{"compound": "GaAlSb2", "space_group": "P-4m2", "system": "Pt on Ga's site, an ordered alloy", "method": "r²SCAN+rVV10", "closest platinum–antimony distance, charge state 0 [Å]": 2.58, "distance of the Pt atom from the lattice site, charge 0 [Å]": 0.11, "closest platinum–antimony distance, charge state -2 [Å]": 2.58, "distance of the Pt atom from the lattice site, charge -2 [Å]": 0.06}